First-principles data

We ran SevenNet-l3i5+D3(BJ) (machine-learned potential) on Pb2HfTiO6 in Imm2 (at 12 GPa) (remark: without LO-TO splitting) and found that its highest zone-center phonon is 855 cm⁻¹.

When ZrIr2As2 in I4/mmm, no. 139 (cell parameters taken from ZrCo2As2) is calculated with MACE-MPA-0 (machine-learned potential) (remark: without LO-TO splitting), the highest zone-center phonon is 426 cm⁻¹.